Computed values

Task: estimate the optB88-vdW//rev-vdW-DF2 result for the reaction NH3* → NH2* + H* on Ir(111) precovered with 2.5 Me-amd per nm² (1.61 nm² cell, Me-amd: N,N'-dimethylacetamidinate) (remark: the same calculation in rev-vdW-DF2 missed its lab check on clean surfaces' barriers; the clean surface's cell may differ in width).
Answer: energy of the transition state less that on the clean surface, both relative to the gas 0.21 eV